Calculated properties

* interstitial H near the interface of orthorhombic HfO2(100) on amorphous SiO2, 1.5 Å into the amorphous SiO2 from interface 2, bonded to 1 O at charge +1, bonded to 1 Hf + 1 Si at charge -1: HSE06 hybrid DFT (remark: one site in one model; a metastable level; the H stays a proton, with its electrons on the stack's own atoms; its depth differs with its charge; this method missed its lab check) transition level above valence band of orthorhombic HfO2 (0/-1) 2.72 eV, transition level below conduction band of orthorhombic HfO2 (0/-1) 3.32 eV, transition level above valence band of amorphous SiO2 (0/-1) 3.16 eV, transition level below conduction band of amorphous SiO2 (0/-1) 4.31 eV
* vacant O site near the interface of orthorhombic-phase HfO2(100) on amorphous Al2O3, 4.6 Å from interface 2 on the orthorhombic HfO2 side, site coordinated by 3 Hf: TASK (remark: one site in one model; the same calculation in HSE06 missed its lab check) transition level above valence band of orthorhombic HfO2 (+2/+1) 3.21 eV, transition level above valence band of orthorhombic HfO2 (+1/0) 3.76 eV, transition level above valence band of orthorhombic HfO2 (0/-2) 4.93 eV